compound & space group & case & method & result \\
\hline
Rb$_2$Ge$_4$O$_9$ & P6$_3$/m & - & r²SCAN0 & static k value 7.5 \\
Ba3Sc2IrO9 & P-3m1 & - & r²SCAN, with HSE06's ε∞ & static k value 27.4 \\
Sc$_2$Al$_4$WO$_{12}$ & R$\bar{3}$ & temperature: 300 & Boltzmann equation in r²SCAN & average κ$_L$ (r2SCAN, 300 K) 10.7 W/mK; r2SCAN BTE phonon thermal conductivity κ$_{ph}$ in the direction of poorest heat conduction at 300 K 10.52 W/mK; lattice thermal conductivity anisotropy ratio κ$_{max}$/κ$_{min}$ at 300 K (BTE, r2SCAN) 1.04; mean ratio of phonon line width to phonon frequency at 300 K (DFT-BTE, r2SCAN) 1.23 %; fraction of the phonon thermal conductivity carried by interband tunneling at 300 K (r2SCAN BTE) 5.86 % \\
RaTe3 & P-421m & - & r²SCAN+rVV10 & formation energy -1.04 eV atom⁻¹ \\